Compound, Symmetry, System, Method, Remark, Hf-177 isotropic HFCC [MHz], Dipolar ¹⁷⁷Hf hyperfine coupling constant T (A∥ = a_iso + 2T) [MHz]
ordered Hf0.5Zr0.5O2, "Pc, monoclinic", "Y-Sc pair (YHf–ScHf), polar orthorhombic phase, Hf and Zr in alternate (001) planes, charge -1, spin 1/2, about C1 symmetry, nucleus: Hf with 7 O at 2.08 to 2.23 Å, 3.58 Å from the atom with the most spin", DD-PBE0 on HSE06 geometries, this charge is never the stable one; the isotropic part lacks core polarization, -12.6, -0.27
hafnium oxide HfO2, "Pca2_1, orthorhombic", "N-F pair (NO–FO), charge -1, spin 1/2, on the O site with 3 Hf at a mean 2.10 Å and the O site with 4 Hf at a mean 2.18 Å, about C1 symmetry, nucleus: Hf with 7 O at 2.04 to 2.24 Å, 3.37 Å from the atom with the most spin", HSE06, "hardly checked against measurements for such a metal; this charge is never the stable one; the electron may be partly the host's own; the orbital term is left out, and may be large; the isotropic part lacks core polarization", 32.5, -0.93